Simulation summary

With RPBE//rev-vdW-DF2, we obtain for the reaction HCOOH* → HCO* + OH* on Ru(10-15) precovered with 2.4 Me-amd per nm² (1.69 nm² cell, Me-amd: N,N'-dimethylacetamidinate) (remark: an adsorbed state may be short-lived) a transition-state energy relative to the separately adsorbed products of 0.66 eV.
Calculations on gaseous SiI2(OH)2 with ωB97X-D3(BJ) yield a total dipole moment of 0.70 D.
Calculations on a single Ni atom adsorbed on free-standing puckered GeSe monolayer with HSE (remark: the same atoms are lower as another defect; a hybrid suits the metal reservoir poorly; not checked against measurements) yield a formation energy for charge state q = 0, with μ_Ni from face-centered cubic Ni of 1.08 eV.
Calculations on the reaction Y-O + NH3 → Y-NH2 + H-O of one molecule with one Y-O bond in Y₂O₃ glass (at a 2.16 Å Y–O bond taken as representative, attacked Y coordinated to 6 O, leaving O to 4 Y at angles of 87°, 100° and 105° to the bond, FS) with r²SCAN+rVV10 (remark: a learned potential made the glass; other bonds change too; the attacked bond doesn't fully break) yield a net atomic charge on the attacked Y (Bader) of 2.20 e, a Bader charge on the leaving O atom of -1.40 e, a Bader charge of the nitrogen from the molecule of -1.58 e and a Bader charge on the transferred H atom of 0.59 e.
With r²SCAN, we obtain for Si_C near the SiO₂/4H-SiC polar-face interfaces (model 3) (in 4H-SiC, 6.4 Å from Si-face SiO₂/4H-SiC(0001) interface 1, site coordinated by 4 Si) (remark: one site in one model; shallow levels aren't counted) a stable charge state q at E_F = E_V (4H-SiC) of 1 e and a stable charge state at the CBM of 4H-SiC of 0.00 e.
With DD-PBE0 on HSE06 geometries, we obtain for Be on B's site next to Be on B's site in h-BN [P63/mmc] (at the measured lattice, charge +1, spin 3/2, about C1 symmetry, nucleus: Be with 3 N at 1.54 to 1.58 Å, part of the defect, 1.58 Å from the atom with the most spin) an isotropic hyperfine coupling constant for ⁹Be of 2.26 MHz, a ⁹Be dipolar HFC constant A_dip (A∥ = A_iso + 2A_dip) of -0.57 MHz, a ⁹Be quadrupole coupling constant of 2.41 MHz and a Voronoi spin population of the atom of 0.011 electrons.
With HISS + transition-state theory with r²SCAN prefactors, we obtain for V_O containing one H in amorphous In_3Hf_1Zn_2O_x (mean value over the sites) (remark: a learned potential made the glass; not checked against measurements) a log10 of the hop rate (s⁻¹) for the lowest-barrier H jump between metal atoms, charge state +1, 100 °C of -4.1, a log10 of the hop rate (s⁻¹) for the lowest-barrier H jump between metal atoms, charge state +1, 250 °C of 0.9 and a log10 of the hop rate (s⁻¹) for the lowest-barrier H jump between metal atoms, charge state +1, 400 °C of 3.7.
Calculations on nitrogen replacing antimony in cubic GaSb (charge state 0, 1×10²⁰ defects per cm³) with PBEsol (partly with r²SCAN force constants) + T-matrix and Boltzmann transport (remark: the same calculation in r2SCAN missed its lab check; the host's gap nearly or wholly closes in this functional; sensitive to a small gap between the defect's levels) yield a κ_lat(200 K) of 26.8 W m-1 K-1, a κ_lat(400 K) of 14.4 W m-1 K-1 and a κ_lat(600 K) of 9.42 W m-1 K-1.
Calculations on gaseous MoO2(acac)2 (name: bis(acetylacetonato)dioxomolybdenum) with binary-encounter-Bethe (BEB) theory on G0W0 levels//ωB97X-D3(BJ) (remark: not checked against measurements) yield a ⟨σ_ion v⟩ for Maxwellian electrons at kT_e = 2 eV of 8.3e-16 m³/s, a ⟨σ_ion v⟩ for Maxwellian electrons at kT_e = 3 eV of 6.8e-15 m³/s, a ⟨σ_ion v⟩ for Maxwellian electrons at kT_e = 5 eV of 4.6e-14 m³/s and a ⟨σ_ion v⟩ for Maxwellian electrons at kT_e = 10 eV of 2.5e-13 m³/s.
With r²SCAN with HSE06 band edges, we obtain for ruthenium replacing indium in ordered In₀.₂₅Al₀.₇₅P [P4̄3m] (chemically ordered alloy) (remark: such peaks were too low in GaN) an emission peak energy for radiative hole capture in charge state 0 of 1.00 eV.
Calculations on Rh on Zr's site in monoclinic ZrO2 [P21/c] with DD-RSH-CAM (remark: this charge state isn't settled) yield a shortest Rh–O bond length, q = -5 of 1.94 angstrom and an off-center distance of the Rh dopant, charge state -5 of 1.37 angstrom.
With PBEsol on HSE06 geometries, we obtain for zirconium replacing hafnium next to lutetium replacing hafnium in monoclinic HfO₂ (charge 0, spin 1/2, about C1 symmetry, nucleus: O with 3 Hf at 2.04 to 2.17 Å, 2.7 Å from the atom with the most spin) an a_iso(¹⁷O) of -6.04 MHz, an anisotropic ¹⁷O hyperfine coupling constant b (A∥ = a + 2b) of -14.6 MHz, a ¹⁷O quadrupole coupling constant of -1.46 MHz and a Voronoi spin population of the atom of 0.094 electrons.
Calculations on a single Mg adatom at a close-packed step of Ni(100) with r²SCAN+rVV10 yield an E_step − E_terrace (adatom at the lower step edge) of -0.385 eV.
With r²SCAN+rVV10, we obtain for Ga/P co-substituted Hf₀.₅Zr₀.₅O₂ (monoclinic, P21/c) with cation fractions of 9.38% and 9.38%, respectively (cell and ions relaxed to zero stress, single Hf₁₃Zr₁₃Ga₃P₃O₆₄ SQS cell) an effective coordination number of Ga of 5.1, a mean bond length around Ga of 1.971 angstrom, an effective coordination number of Hf of 6.3, a mean bond length around Hf of 2.106 angstrom, an effective coordination number of Zr of 6.4 and a mean bond length around Zr of 2.127 angstrom.
With G0W0@ωB97X-D3(BJ)//ωB97X-D3(BJ), we obtain for gaseous GaMe2(NEt2) (name: (diethylamido)dimethylgallium) a BE of occupied level 1 (levels counted from the highest, degeneracies grouped) of 8.0 eV.
Calculations on C_O-H complex near the a-HfO₂/a-InGa₃Zn₂O₈ interface (within non-crystalline InGa₃Zn₂O₈, 1.9 Å from interface no. 1) with r²SCAN (remark: one site in one model; a metastable level in HSE06; the glass itself may hold the carrier; the passivant doesn't stay bonded at the defect; includes a wider rearrangement of the stack; a lower state of another sort isn't counted; its depth differs with its charge; the same calculation in HSE06 missed its lab check) yield an ε(+4/+3) − E_VBM, a-InGa₃Zn₂O₈ of 1.31 eV.
With r²SCAN+rVV10, we obtain for B₂H₆/Al(111), clean surface (undissociated, 0.91 molecules/nm²) a ΔΦ_ads of -0.04 eV.
With GGA-PBEsol, we obtain for the band of the Hf-Cl stretch of Cl bonded to Hf (mixed with the motion of the slab's own bonds; 3 modes per cell) at the reacting site after the step Al-O-H* + HfCl4 → Al-O-HfCl3* + HCl (earlier: AlMe3 monomer binds at O-H and loses Me as CH4, then H2O replaces the grafted group's Me with OH, releasing CH4 (twice)) on alpha-cristobalite SiO₂ (101) surface carrying 4.9 × 10¹⁴ single silanols/cm² (slab model with a cell area of 1.6 nm²) (remark: not checked against measurements; the product may have lower forms; less sure, as it couples to atoms that were held; rough, from few k-points) an infrared intensity per cell, sum of the two in-plane polarizations of 160 km/mol.
Calculations on the reaction 1/2 F2(g) → F(surface) on GaAs(110) slab, initially bare, with F surface coverage of 13.3 atoms per square nanometre (in-plane supercell area: 1.35 nm2) with rev-vdW-DF2//r²SCAN+rVV10 (remark: r2SCAN+rVV10 missed its lab check on metals; a rebuilt layer, which a real surface needn't reach) yield an average reaction energy from zero to this coverage of -3.29 eV and a mean ΔE_rxn from 11.8 nm⁻² up to this coverage of -3.27 eV.
Calculations on the reaction Co(iPr-dad)2(g) + 2 SiH4(g) → CoSi2(s) + 6 C2H4(g) + 4 HCN(g) + 6 H2(g) (iPr-dad: 1,4-diisopropyl-1,4-diazabutadiene) with optB88-vdW//rev-vdW-DF2 (remark: this method missed its lab check, putting depositions too far uphill) yield a reaction energy from total electronic energies of 9.18 eV, a ΔG_rxn (200 °C, each gas at 1 bar) of -1.44 eV, a ΔG_rxn (300 °C, each gas at 1 bar) of -3.36 eV and a ΔG_rxn (400 °C, each gas at 1 bar) of -5.29 eV.
Calculations on an O atom (bonded to 2 Ga and 2 Zn at 1.91 to 2.25 Å) in non-crystalline In–Ga–Zn oxide with [In]:[Ga]:[Zn] = 2:1:2 (defect-free, melt-quenched sample 6) with r²SCAN with semicore states (remark: such values missed their lab check; a learned potential made the glass; the sign means little, as η is near 1) yield a ¹⁷O C_Q of 3.14 MHz.
Calculations on an ordered monolayer of the silanetriol C10H7F17O3Si (O-H* + R-Si(OH)3 → O-Si(OH)2R* + H2O, R = 1H,1H,2H,2H-perfluorodecyl) on hydroxylated wurtzite ZnO(0001), with 5.6 bridging OH per nm² (coverage 3.7 molecules nm⁻², 2 per surface cell) with r²SCAN+rVV10 on rev-vdW-DF2 geometries (remark: not checked against measurements; the polar slab has an unscreened field; the silanes aren't cross-linked; protons moved, so the layer isn't quite the equation's product; includes a rearrangement of the surface) yield an energy of reaction per attached molecule starting from the unfunctionalised substrate and the gas (negative if downhill) of -2.26 eV.
Calculations on intergranular diffusion of Hf along the Σ5 (210)[001] symmetrical tilt boundary in fcc Rh with GGA-PBEsol (remark: the same calculation in r2SCAN missed its lab check) yield a migration energy of the substitutional hafnium–rhodium vacancy complex along [12̄0] of 2.39 eV and an E_m of the Hf interstitial/interstitialcy along [001] of 1.90 eV.
With collision-limit rate theory on PW6B95-D3(BJ)//ωB97X-D3(BJ), we obtain for the gas-phase ligand-exchange reaction WH₃(O)F + AlH₃ → WH₄(O) + AlH₂F (remark: not checked against measurements; no saddle was found, and the real rate may be far lower; the pair may be trapped as a complex) a log10 rate constant (upper bound, cm3 molecule-1 s-1, 100 °C, high-P limit) of -10.0, a log10 rate constant (upper bound, cm3 molecule-1 s-1, 200 °C, high-P limit) of -9.8, a log10 rate constant (upper bound, cm3 molecule-1 s-1, 300 °C, high-P limit) of -9.6 and a log10 rate constant (upper bound, cm3 molecule-1 s-1, 400 °C, high-P limit) of -9.5.
With RPBE on r²SCAN geometries, we obtain for the recoil ejection of OH from the surface of hydroxylated anatase TiO2(001), with 4.7 terminal OH per nm² (OH launched as a whole along the outward normal, its O having 1 bond to surface Ti and lying 0.75 Å below the outermost atom, 1.28 nm² surface cell, T = 0 K) (remark: not checked against measurements) an energy cost of removing a neutral OH group with both fragment and surface held rigid of 4.82 eV.
With HSE06-D3(BJ)//r²SCAN+rVV10, we obtain for the reaction O-H* + TiCl4 → O-TiCl3* + HCl (first ligand exchange) on chlorinated α-Al₂O₃(0001) carrying 5.1 terminal Cl and 5.1 μ-OH groups per nm² (computational cell spanning 1.37 nm^2) (remark: not checked against measurements) a reactant adsorption energy (negative if bound) of -0.38 eV, an energy of reaction ΔE_r (reactants and products both separated) of 1.46 eV, an energy of reaction ΔE_r at the most favourable site studied (reactants and products both separated) of 1.01 eV, an energy change on going from infinitely separated reactants to surface-bound products, before any desorb of 1.24 eV and an energy of desorption of the volatile reaction product of 0.21 eV.
Calculations on Lu-substituted Pbca ZrO₂ (antipolar orthorhombic), Lu/(all cations) = 6.25%, compensating O vacancy site fraction = 1.56% (epitaxial constraint: polar phase (111), biaxial strain +2%, orientation of lowest energy for this phase, 1 SQS, Zr₃₀Lu₂O₆₃) with r²SCAN+rVV10 yield an effective coordination number of Lu of 6.4, a mean bond length around Lu of 2.238 angstrom, an effective coordination number of Zr of 6.7, a mean bond length around Zr of 2.159 angstrom, an effective coordination number of O of 3.4 and a mean bond length around O of 2.162 angstrom.
With PBEsol ΔSCF on r²SCAN+rVV10 geometries, we obtain for an O atom (bonded to C and Si, and to Cu of the surface; one of 2 alike) of intact adsorbed SiMe2(OMe)2 on bare Cu(111) surface (surface coverage 1.14 nm⁻²) (remark: not checked against measurements; the hole is probably overscreened in this small cell) a core-level O 1s binding-energy shift (relative to O bonded to C and Si in gaseous SiMe2(OMe)2, after adding the adsorbate-free surface's work function) of -0.07 eV.
Calculations on strontium replacing hafnium next to silicon replacing hafnium in ordered Hf₀.₅Zr₀.₅O₂ [Pc] (ordered phase of the alloy, minimum-energy defect configuration at each q) with r²SCAN (remark: not checked against measurements) yield a lowest principal value of the defect elastic dipole, q = -2, Fermi energy at the valence-band maximum (expansion positive) of -0.1 eV, a middle eigenvalue of the elastic dipole tensor, charge state -2, E_F at the valence band maximum (positive for lattice expansion) of 18.9 eV and a largest principal value of the elastic dipole tensor in charge state -2 with the Fermi level at the VBM (positive for lattice expansion) of 26.1 eV.
With RPBE on rescaled r²SCAN geometries, we obtain for a freestanding (112) thin film (t = 0.2 nm) of Pt₂Si (platinum silicide) [I4/mmm] (1 monolayer, 300 K, transport along [111̄]) (remark: not checked against measurements) a ballistic conductance per unit width at E − E_F = -0.2 eV of 2.57 G₀/nm, a ballistic conductance per unit width at E − E_F = -0.1 eV of 2.55 G₀/nm, a ballistic conductance per unit width at E − E_F = +0.1 eV of 2.94 G₀/nm and a ballistic conductance per unit width at E − E_F = +0.2 eV of 3.12 G₀/nm.
Calculations on phosphorus interstitial migration in intermetallic OsAl [Pm3̄m] (p(P2) = 1 bar, dilute-solution approximation, compound formation neglected) with r²SCAN+rVV10 + harmonic transition-state theory on rescaled r²SCAN geometries and vibrations (remark: not checked against measurements) yield a common logarithm of the permeability coefficient in atoms per metre per second at 100 °C of -25.2, a common logarithm of the permeability coefficient in atoms per metre per second at 400 °C of -6.0 and a common logarithm of the permeability coefficient in atoms per metre per second at 800 °C of 2.9.
With r²SCAN on r²SCAN+rVV10 geometries, we obtain for a surface O atom (bonded to 3 La, and to Hf of the adsorbate; 0.7 Å below the adsorbate-free surface's top heavy atom) beside intact adsorbed HfCl4 on hydroxylated hexagonal La2O3(0001), with 10.0 OH per nm² (coverage 0.83 per nm²) (remark: one of several forms of this termination; the surface is metastable, as it has a lower form; a bond of the surface opens; a little less sure, as it converged slowly) a net Bader charge of the core-ionized oxygen atom, core-hole charge included of -0.81 e.